DFT results

[DFT (PBEsol)] TiV3Co4Si4 [Pm]: volume = 11.9 Å³/atom
[DFT (PBEsol)] intermetallic Fe6TlSn [P4/mmm], spins alternating (100) planes: density of states within about 0.2 eV of the Fermi level = 1.238 states/eV per atom, spin polarisation near the Fermi level = -0.51 %, largest spin moment on one atom = 2.586 μB, energy relative to the ferromagnetic start = 153.0 meV per Fe atom
[DFT (PBEsol)] In4GaN5 (indium gallium nitride) [I-4]: volume = 14.6 Å³/atom
[DFT (LDA)] ZnHgSe2 (zinc mercury selenide) [P21/m]: electron effective mass = 0.08 m_e